Calculated properties

crystal	space group	theory	result
PbSn3	P-4m2	r2SCAN+rVV10	magnetic moment 0.00 μ_B/atom
Ba2Ca2SSb2	#139	DFT-HSE06	volume per atom 35.4 Å3/atom
AlSe6Y3	#36	r2SCAN+rVV10	ρ_calc 4.94 g/cm3; energy above the convex hull of competing phases 4 meV per atom; crystal binding energy relative to isolated atoms 5.18 eV per atom
AlC2TaTi2	#194	anisotropic Eliashberg theory in r2SCAN	anisotropic Migdal–Eliashberg critical temperature Tc calculated with r²SCAN 0.0 K